Q: What does TM give for a nanosheet of PtNb2S6 in C2/m (1L nanosheet) (remark: doubtful: it includes the strain energy of another functional's geometry)?
A: The formation enthalpy is -0.90 eV per atom.

Q: What does LDA give for Ti2ZrMoSe7Te in Pm (remark: doubtful: it includes the strain energy of another functional's geometry)?
A: The formation enthalpy is -0.91 eV per atom.

Q: What does LDA give for a sheet of Ca2In2S5 in P-3m1 (1 layer) (remark: doubtful: it includes the strain energy of another functional's geometry)?
A: The formation enthalpy is -1.41 eV per atom.

Q: What does HSE06 give for Ru2Ir2CuAl3 in R-3m (remark: doubtful: it includes the strain energy of another functional's geometry)?
A: The formation enthalpy is -0.68 eV per atom.

Task: estimate the PBEsol result for PtNiAl3 in P3m1.
Answer: formation enthalpy -0.80 eV per atom

Q: What does optB88-vdW give for Pb4SnSSe4 in C2/m (remark: doubtful: it includes the strain energy of another functional's geometry)?
A: The formation enthalpy is -0.66 eV per atom.

Task: estimate the BEEF-vdW result for Ti12Mo2FeNi in Cmmm (remark: doubtful: it includes the strain energy of another functional's geometry).
Answer: formation enthalpy -0.09 eV per atom

Q: What does MACE-MPA-0 (machine-learned potential) give for Ca2Ta2Ni11Pd in I4/mmm?
A: The formation enthalpy is -0.14 eV per atom.

Task: estimate the r²SCAN result for Cu8SiGe3 in I4mm.
Answer: formation enthalpy 0.07 eV per atom

Task: estimate the HSE06 result for MgLaRhSi2 in I-4m2 (remark: doubtful: it includes the strain energy of another functional's geometry).
Answer: formation enthalpy -0.84 eV per atom

Q: What does HSE06 give for Mg4Hg6Te3S5Se2 in C2?
A: The formation enthalpy is -0.66 eV per atom.

Task: estimate the r2SCAN+D4 result for In2Ga3AlP4Sb2 in Cm (remark: doubtful: it includes the strain energy of another functional's geometry).
Answer: formation enthalpy -0.31 eV per atom